Simulation summary

Q: What does r²SCAN give for cubic Ga4 In1 Mg1 O8 (F$\bar{4}$3m)?
A: The electronic density of states near the Fermi level (within about 0.4 eV) is 0.092 states/eV per atom and the energy of mixing ΔE$_{mix}$ (reference states: MgGa$_5$O$_8$ and MgIn$_5$O$_8$, both in space group F$\bar{4}$3m) is -0.623 meV per atom.

Q: What does GGA-PBEsol give for a neutral In vacancy (13-fold site) in Zr4MoIn3 (P4/mmm) (32-atom cell)?
A: The electronic density of states near the Fermi level (within about 0.4 eV) is 0.663 states/eV per atom.

Task: estimate the GGA-PBEsol result for a neutral H interstitial in Fe8Al (I4/mmm) (27-atom cell).
Answer: electronic density of states near the Fermi level (within about 0.4 eV) 0.920 states/eV per atom, spin polarisation in the vicinity of the Fermi level 23.99 %, cell spin magnetic moment 47.07 μ_B and maximum spin magnetic moment on a single atom 2.196 μ_B

Task: estimate the BEEF-vdW result for tetragonal C1 Hf4 N1 (I4$_1$md).
Answer: electronic density of states near the Fermi level (within about 0.4 eV) 0.484 states/eV per atom

Task: estimate the HSE06 result for the neutral Vac$_\text{Bi}$ defect in tetragonal Au1 Bi2 Y1 (P4/mmm) (32-atom cell).
Answer: electronic density of states near the Fermi level (within about 0.4 eV) 0.383 states/eV per atom

Task: estimate the rVV10 result for the Te$_\text{Cl}$ defect (site 1 of 3) in orthorhombic Br1 Cl5 Ru2 (Amm2) (1 in 20).
Answer: electronic density of states near the Fermi level (within about 0.4 eV) 0.726 states/eV per atom

Task: estimate the MS0 result for Zr$_3$AlC$_2$ MAX phase.
Answer: electronic density of states near the Fermi level (within about 0.4 eV) 0.271 states/eV per atom

Task: estimate the r²SCAN+rVV10 result for the neutral Co$_\text{Ni}$ defect in tetragonal Co2 Ni1 Pt1 (P4/mmm) (32-atom cell).
Answer: electronic density of states near the Fermi level (within about 0.4 eV) 0.817 states/eV per atom, spin polarisation in the vicinity of the Fermi level -66.35 %, cell spin magnetic moment 41.99 μ_B and maximum spin magnetic moment on a single atom 2.085 μ_B

Task: estimate the HISS result for monoclinic Au3 Bi2 Sn2 (C2/m).
Answer: electronic density of states near the Fermi level (within about 0.4 eV) 0.312 states/eV per atom

Q: What does r²SCAN give for substitutional vanadium on the Hf site in hexagonal Hf1 Pt1 Zn1 (P$\bar{6}$2m) (11.1% V)?
A: The electronic density of states near the Fermi level (within about 0.4 eV) is 0.542 states/eV per atom, the spin polarisation in the vicinity of the Fermi level is -0.55 %, the cell spin magnetic moment is 2.456 μ_B and the maximum spin magnetic moment on a single atom is 2.260 μ_B.

Task: estimate the HSE06 result for the Fe$_\text{Mo}$ defect in tetragonal Mo2 Nb1 Ti1 (P4/mmm) (1 in 16).
Answer: electronic density of states near the Fermi level (within about 0.4 eV) 0.915 states/eV per atom

Q: What does optPBE-vdW give for hexagonal Cu1 Ni1 Sb2 Sr2 (P$\bar{6}$m2) (remark: doubtful)?
A: The electronic density of states near the Fermi level (within about 0.4 eV) is 0.436 states/eV per atom.

Task: estimate the LAK result for Ag4TeSe2S3 (C2/m).
Answer: electronic density of states near the Fermi level (within about 0.4 eV) 0.525 states/eV per atom

Q: What does GGA-PBEsol give for the neutral Vac$_\text{As}$ defect (site 1 of 2) in monoclinic As2 Bi1 La4 Se1 (P2/m) (32-atom cell)?
A: The electronic density of states near the Fermi level (within about 0.4 eV) is 0.452 states/eV per atom.

Task: estimate the GGA-PBEsol result for monoclinic Mo3 Nb1 Si2 V2 (C2).
Answer: electronic density of states near the Fermi level (within about 0.4 eV) 0.499 states/eV per atom and energy of mixing ΔE$_{mix}$ (reference states: V$_3$Mo$_3$Si$_2$ and Nb$_3$Mo$_3$Si$_2$, both in space group R32) 24.86 meV per atom

Task: estimate the GGA-PBEsol result for a neutral Al-on-Sm antisite in SmZn2Al2 (I4/mmm) (25-atom cell) (remark: not the ground state).
Answer: electronic density of states near the Fermi level (within about 0.4 eV) 1.565 states/eV per atom, spin polarisation in the vicinity of the Fermi level 75.92 %, cell spin magnetic moment 23.12 μ_B and maximum spin magnetic moment on a single atom 5.581 μ_B